| Compound | Case | Functional | Remark | Result |
|---|---|---|---|---|
| amorphous In-Ga-Zn-O (In:Ga:Zn = 2:1:3) | Zn atom (bonded to 5 O; 3.26 Å from the defect) at an O vacancy (charge 0; the missing O was bonded to 2 In and 1 Zn; nearest metals Zn at 1.3 Å, In at 2.1 Å, In at 2.2 Å, Ga at 2.9 Å and Ga at 3.0 Å) | r2SCAN | not checked against measurements; a learned potential made the glass; with the core hole its sign may differ | initial-state Zn 1s core-level binding energy shift relative to the Zn average in the defect-free film -0.02 eV; defect-induced initial-state shift in the Zn 1s binding energy of the same atom -0.04 eV |
| diffusion of the pair of substitutional Si and a vacancy on Al sites along the Σ3 (112)[1-10] symmetric tilt grain boundary in CsCl-type IrAl | - | RPBE | not checked against measurements | E_seg relative to the same defect in bulk IrAl (negative = bound) 0.09 eV |